crystal & symmetry & case & theory & isotropic surface stress f (tensile positive) [N/m] \\
\hline
CaBiO3 & P21/c & (10-1) surface, ending in O over O and O & r²SCAN & 0.7 \\
Heusler Ni2HfAl & Fm-3m & (111)-oriented surface, half a layer of Al termination above Ni & r²SCAN & 1.7 \\
orthorhombic MoCoP & Pnma & (210)-oriented surface, P termination above Mo & r²SCAN & 2.8 \\
AuCu3-type YbSn3 & - & (111)-oriented surface, YbSn3 termination above YbSn3 & r²SCAN & 1.2 \\
Mg2CdZn2Te5 & I-4m2 & (1110) surface, ending in Mg2CdZn2Te5 over Mg2CdZn2Te5 & r2SCAN+rVV10 & 0.2 \\
3R-CuRhO2 & - & (10-11)-oriented surface, half a layer of Cu termination above O & r²SCAN & 0.8 \\
cubic Ca3Ir4Ge4 & I-43m & (110)-oriented surface, half a layer of Ca termination above Ge & r²SCAN & 1.0 \\
CaRh2Si2 & I4/mmm & (103) surface, ending in Rh over Si & r²SCAN & -0.4 \\
tetragonal Th3Si2 & P4/mbm & (100)-oriented surface, Th termination above Si & r²SCAN & 0.8 \\
monoclinic V2O3(OH)2 & C2/m & (20-1)-oriented surface, half a layer of O termination above H & r2SCAN+U+rVV10 & 2.0 \\
trigonal SrMg2Sb2 & P-3m1 & (10-12)-oriented surface, half a layer of Sr termination above Mg & r2SCAN+rVV10 & 0.1 \\
MnNb3S6 & P6322 & (0001) surface, ending in half a plane of Mn over 3 S & r²SCAN & -0.1 \\
monoclinic Nb6C5 & C2/m & (10-1)-oriented surface, Nb termination above Nb4C5 & r²SCAN & 3.6 \\
Ruddlesden-Popper Ca2MnO4 & I41/acd & (001)-oriented surface, O termination above Ca & r2SCAN+U & 2.1 \\
monoclinic Y2IrSi2 & C2/m & (010)-oriented surface, Y2IrSi2 termination above Y2IrSi2 & r²SCAN & 1.7 \\
tetragonal Ta3Ga2 & P4/mbm & (211)-oriented surface, half a layer of Ta termination above Ta and 2 Ga & r²SCAN & 2.7 \\
zinc blende CuCl & F-43m & (100)-oriented surface, half a layer of Cu termination above Cl & r²SCAN & 0.1 \\
orthorhombic YMg4Cu & Cmmm & (110)-oriented surface, half a layer of Mg termination above Mg and Mg & r²SCAN & 0.2 \\
alpha-ThSi2-type LaSi2 & I41/amd & (101) surface, ending in La over Si & r²SCAN & 0.9 \\
alpha-Zr2N2S & - & (01-11)-oriented surface, N termination above Zr & r²SCAN & 2.7 \\
B2 LaMg & Pm-3m & (110) surface, ending in LaMg over LaMg & r²SCAN & 0.6 \\
Mn3CoAl4 & P4/mmm & (104) surface, ending in Mn3CoAl4 over Mn3CoAl4 & r²SCAN & 0.8 \\
orthorhombic Sc5Pd4Si6 & Immm & (100)-oriented surface, Sc5Pd4Si6 termination above Sc5Pd4Si6 & r²SCAN & 0.6 \\
tetragonal Ti2Cu3 & P4/nmm & (101)-oriented surface, TiCu termination above TiCu and 2 Cu & r²SCAN & 1.9 \\